Simulation summary

DFT-PBEsol predicts that Ti$_2$FeB$_6$ (R$\bar{3}$m) has a density of states within about 0.2 eV of the Fermi level of 0.489 states/eV per atom, a spin polarisation near the Fermi level of 12.82 %, a shear modulus (Hill average) of 201.0 GPa, a Young's modulus (Hill average) of 476.3 GPa, an elastic constant C11 of 596.5 GPa and an elastic constant C12 of 118.9 GPa.
SCAN predicts that MgZnAl (I4mm) has a density of states within about 0.2 eV of the Fermi level of 0.306 states/eV per atom and a mean Fermi velocity of 12.17 10⁵ m/s.